Computed values

[HSE06] interstitial H near the a-Al₂O₃/a-In₃GaZn₂O₈ interface, 0.2 Å from interface 2 in a-Al₂O₃, bonded to 1 O for q = +1 and to 1 Ga for q = -1 (remark: one site in one model): net spin polarization N↑ − N↓ in charge state +1 = 0.00 μB, shortest interatomic distance from the H atom to a bonded neighbour, O, charge state +1 = 0.966 angstrom, q_IAO(H), charge state +1 = 0.39 e
[transition-state theory on r²SCAN+rVV10] isolated Ru adatom at a close-packed step edge of Cu(100) (remark: this method missed its lab check on barriers; the adatom is metastable, as it's lower once it enters or rearranges the surface; the prefactor is assumed, and may be tenfold off): step-down rate per path via exchange with a step-edge atom at 25 °C = 47000 s⁻¹, step-down rate per path via exchange with a step-edge atom at 100 °C = 1.8e+06 s⁻¹, step-down rate per path via exchange with a step-edge atom at 250 °C = 1.2e+08 s⁻¹, step-down rate per path via exchange with a step-edge atom at 400 °C = 1.2e+09 s⁻¹
[PBEsol] YNiSi [No. 62], r²SCAN geometry, b < a < c setting: resistivity–mean free path product for transport along a, constant-λ approximation = 22.6 ×10⁻¹⁶ Ω m², ρ₀λ product along b (constant mean free path approximation) = 9.97 ×10⁻¹⁶ Ω m², (ρ₀λ)_c, constant mean free path = 21.8 ×10⁻¹⁶ Ω m², ρλ (constant λ, from direction-averaged σ) = 15.7 ×10⁻¹⁶ Ω m²
[PBEsol] (Ca, Si)-codoped w-AlN with Ca on 8.33% and Si on 8.33% of cation sites, (0001) film, equibiaxial strain -3%, one SQS realization, cell contents Al₄₀Ca₄Si₄N₄₈ (remark: the same calculation in HSE06 missed its lab check): calculated bandgap (counting any defect levels) = 3.1 eV
[HSE06-D3(BJ)//r²SCAN+rVV10] methylated amorphous SiO2 (a model of SiOCH), with 2.8 Si-CH3 and 1.4 OH per nm², reaction HCOOH → CH2O2(CH3)* (in which the surface's Si-C bond parts, with what it took from the surface in brackets), 1.45 nm² cell (remark: not checked against measurements; one patch of a glass that a learned potential made; the slab may have a lower form): energy of the adsorbed products relative to the separated reactants = -1.15 eV
[PBEsol on r²SCAN geometries] Nb [No. 229], Mn_Nb at the (112) CTB, after a lateral shift from the ideal structure (remark: not checked against measurements; the reference site may not be converged; this method finds another magnetic state): segregation energy at the site closest to the fault plane (negative = bound) = -0.006 eV
[PBE0-D3(BJ)//ωB97X-D3(BJ)] the gas-phase dissociative ionization e⁻ + GeCl3(O2CH) → GeCl2(O2CH) + Cl⁺ + 2 e⁻ (remark: not checked against measurements): thermodynamic threshold energy at 0 K = 16.68 eV
[HSE06] interstitial vanadium inside the layer in free-standing monolayer 2H-WSe2 (remark: the same atoms are lower as another defect; such sites, shapes and spins missed their lab check): total spin moment, charge state +1 = 0.0 μB, shortest V–W bond length, charge state +1 = 2.34 angstrom, Bader (QTAIM) charge of the V atom, q = +1 = 1.01 e, total spin moment, charge state 0 = 1 μB, shortest V–W bond length, charge state 0 = 2.35 angstrom, Bader (QTAIM) charge of the V atom, q = 0 = 1.00 e
[B2GP-PLYP-D3(BJ)//ωB97X-D3(BJ)] dissociative electron attachment to gas-phase SiOClBr yielding Cl⁻ and SiOBr (remark: not checked against measurements): thermodynamic threshold energy at 0 K = 0.67 eV
[optB88-vdW//rev-vdW-DF2] reaction AlCpI2* → AlI2* + (Cp)* on Al-terminated Al3Ti(110) (remark: this method puts whole depositions too far uphill): reaction energy relative to isolated adsorbed species, without coadsorbate interactions = 0.11 eV
[transition-state theory on rev-vdW-DF2//r²SCAN+rVV10] bare TiN(100), reaction RuCp2 → C10H9Ru* + H* (by C-H scission, with the H going to the surface's N; RuCp2 = bis(cyclopentadienyl)ruthenium) at a full inhibitor layer of butanal (bound by butanal → C4H7O* + ½ H2; 5.6 per nm²), 1.78 nm² cell, gas at 10 Pa (remark: not checked against measurements; a spectator ligand has slipped on or left its metal; an unconfirmed saddle; the inhibitors move aside, over an unknown barrier; with estimated vibrations): log10(k_−1/s⁻¹) for the reverse step at 250 °C = 12.3
[optB88-vdW//rev-vdW-DF2] the reaction HCO* → CO* + H* on Ru/Si-terminated CsCl-type RuSi(110) (remark: not checked against measurements): reaction energy relative to isolated adsorbed species, without coadsorbate interactions = -0.93 eV
[r²SCAN] low-density amorphous InGaZnO₄ (5.24 g/cm³), O atom (bonded to 3 In; 3.49 Å from the defect) at an O vacancy (charge +2; the missing O was bonded to 3 In and 1 Zn; nearest metals In at 2.4 Å, In at 2.6 Å, Zn at 2.8 Å, In at 3.2 Å and Zn at 3.3 Å) (remark: not checked against measurements; a learned potential made the glass; includes a lasting rearrangement of the glass; without the cell's charged background, about 0.2 eV higher per unit of positive charge; with the core hole its sign may differ): initial-state chemical shift of the O 1s binding energy from its mean in the defect-free film = 0.13 eV, initial-state O 1s core-level shift (CLS) from the same atom's binding energy in the pristine structure = 0.19 eV
[r²SCAN] zb-AlN:B with B on 4.17% of cation sites, no applied stress, one SQS realization with cell contents Al₄₆B₂N₄₈ (remark: not checked against measurements): a-axis length = 4.341 angstrom
[B3LYP-D4/C-PCM with no outer waters] [SnF₃(OH)]²⁻ anion in water, seesaw geometry, singlet state: shortest bond distance d(Sn–F) = 2.118 angstrom, longest Sn–F bond length = 2.287 angstrom, length of the Sn–O(H) bond = 2.127 angstrom
[ωB97M-V//r²SCAN+rVV10] amorphous HfO₂ film surface with an areal OH density of 6.7/nm², reaction MoO2Cl2 → MoO2Cl* + Cl* at a full inhibitor layer of acetylacetone (enol) (bound by Hacac + OH* → C5H7O2* + H2O; 3.3 per nm²), less one molecule per cell,, 1.19 nm² surface unit cell (remark: not checked against measurements; one patch of a glass that a learned potential made): energy of the adsorbed products relative to the separated reactants = -1.43 eV
[DD-r²SCAN] hexagonal La₂O₃ [No. 164], Zn substitutional on La (Zn_La), N↑ − N↓ equivalent to 1 μB at q = -2 and 0 μB at q = -3 (remark: one charge is never the lowest (negative U); the host also self-traps holes; such barriers missed their lab check, and real ones can be far lower): Marcus barrier for valence-band hole capture by the -3 charge state = 2.12 eV
[RPBE//rev-vdW-DF2] SiC* → C* + Si* on Ru(0001): activation barrier relative to the adsorbed reactant = 0.39 eV
[transition-state theory on RPBE//r²SCAN+rVV10] clean Si(001)-2×1, strained by −1.5% in its plane, reaction Ga (second layer) + Si (top layer) → Ga (top layer) + Si (second layer) (direct exchange between the top two layers; the two bonded atoms swap places directly, with no adatom or vacancy to help), 2.29 nm² cell (remark: not checked against measurements; its electronic state is in doubt): log10 k (s⁻¹) for barrier crossing starting from an intermediate, 400 °C = 7.4, log10 k (s⁻¹) for barrier crossing starting from an intermediate, 600 °C = 8.7, log10 k (s⁻¹) for barrier crossing starting from an intermediate, 800 °C = 9.6, log10 k (s⁻¹) for barrier crossing starting from an intermediate, 1000 °C = 10.2
[ωB97M-V//ωB97X-D3(BJ)] gaseous InHF⁺, cation of: fluorohydridoindium: multiplicity of the electronic ground state = 1
[r²SCAN] bcc-Mo(110)/C/fcc-Cu(111) heterostructure with carbon at an areal density of 7.8 atoms/nm², sequence from the lowest layer up, 11:14 near-coincidence of surface cells, strains within 1.7%, 4° rotation between one crystal's close-packed rows and the next's (remark: an idealized interface; a lower structure may exist): mean net Bader charge on interlayer C = -1.47 e, minimum C-Cu distance = 2.07 angstrom, minimum C-Mo distance = 1.99 angstrom
[r²SCAN] C [No. 227], γ-line for a rigid shift of 1/2[11̄0] on the (111) plane, glide-type plane, not shuffle (remark: not checked against measurements): γus (normal and lateral relaxation) = 5858 mJ/m², normalised shear displacement at the peak of the γ-line, relaxed laterally and along the normal = 0.25
[rev-vdW-DF2] CN on Mo(321), 1.11 nm² surface supercell: integral formation energy per adsorbate at 0.9 nm⁻² coverage, vs. CH₄(g), NH₃(g) and H₂(g) = 0.36 eV, integral formation energy per adsorbate at 2.7 nm⁻² coverage, vs. CH₄(g), NH₃(g) and H₂(g) = 0.33 eV, integral formation energy per adsorbate at 5.4 nm⁻² coverage, vs. CH₄(g), NH₃(g) and H₂(g) = 0.32 eV, integral formation energy per adsorbate at 6.3 nm⁻² coverage, vs. CH₄(g), NH₃(g) and H₂(g) = 0.49 eV, integral formation energy per adsorbate at 8.1 nm⁻² coverage, vs. CH₄(g), NH₃(g) and H₂(g) = 0.74 eV, integral formation energy per adsorbate at 9.0 nm⁻² coverage, vs. CH₄(g), NH₃(g) and H₂(g) = 0.88 eV
[ωB97M-V//ωB97X-D3(BJ)] gas-phase dissociation Hhfac⁻ → CF3C(O)CHC(CF2)OH + F⁻, parent molecule: hexafluoroacetylacetone (enol) (remark: not checked against measurements): fragmentation energy at 0 K = 3.14 eV